We ran r2SCAN+U on Mg1 Mn1 O6 V2 (space group Cm) and found that its effective mass of electrons is 8.20 m₀.
When K1 Sb1 Zn1 (space group P6₃/mmc) is calculated with r2SCAN+rVV10, the effective mass of electrons is 0.10 m₀.
We ran r2SCAN+rVV10 on C₅H₅ClN₄ (space group Cmce) and found that its effective mass of electrons is 3.40 m₀.
When InRuO4 (space group P2/c) is calculated with DFT-r2SCAN, the effective mass of electrons is 2.90 m₀.
We ran DFT-r2SCAN on KTl3F6 (space group I4/m) and found that its effective mass of electrons is 1.10 m₀.
When CH7N7O4 (space group P-1) is calculated with r2SCAN+rVV10, the effective mass of electrons is 5.40 m₀.
We ran DFT-r2SCAN on O4 Sb1 Ta1 (space group Pna2₁) and found that its effective mass of electrons is 1.40 m₀.
We ran DFT-r2SCAN on F7 K1 Pd1 Zr1 (space group Pnna) and found that its effective mass of electrons is 42.00 m₀.
We ran r2SCAN+rVV10 on C14H10 (space group P21) and found that its effective mass of electrons is 5.00 m₀.
We ran DFT-r2SCAN on As1 Be1 K1 O4 (space group I4̄) and found that its effective mass of electrons is 0.57 m₀.
We ran DFT-r2SCAN on Fr1 O4 Pu1 (space group P4/mmm) and found that its effective mass of electrons is 1.70 m₀.
When Br5 C1 Pr3 (space group P1̄) is calculated with r2SCAN+rVV10, the effective mass of electrons is 2.10 m₀.
We ran DFT-r2SCAN on Be1 S2 Zn1 (space group Pmc2₁) and found that its effective mass of electrons is 0.43 m₀.
We ran r2SCAN+rVV10 on Ta3TeBr7 (space group Cm) and found that its effective mass of electrons is 2.90 m₀.
We ran r2SCAN+rVV10 on Ag₂IF·H₂O (space group P2₁) and found that its effective mass of electrons is 0.27 m₀.
When O7 Se1 Te1 Zn2 (space group P2₁) is calculated with DFT-r2SCAN, the effective mass of electrons is 1.40 m₀.
When RbAgPtBr6 (space group P312) is calculated with r2SCAN+rVV10, the effective mass of electrons is 4.50 m₀.
We ran r2SCAN+rVV10 on At1 Br1 K2 (space group R3̄m) and found that its effective mass of electrons is 0.33 m₀.
When At1 O7 Sr3 (space group Cm) is calculated with DFT-r2SCAN, the effective mass of electrons is 0.63 m₀.
We ran DFT-r2SCAN on Hf1 Mg2 O4 (space group Fd3̄m) and found that its effective mass of electrons is 0.41 m₀.
When Ag1 Cu3 F7 (space group P1̄) is calculated with DFT-r2SCAN, the effective mass of electrons is 8.50 m₀.
We ran r2SCAN+U on FeIn(BO3)2 (space group R-3) and found that its effective mass of electrons is 22.00 m₀.
When MgSO₄·H₂O (space group C2/c) is calculated with DFT-r2SCAN, the effective mass of electrons is 0.51 m₀.
When RbInF₄·2H₂O (space group C2/c) is calculated with DFT-r2SCAN, the effective mass of electrons is 0.57 m₀.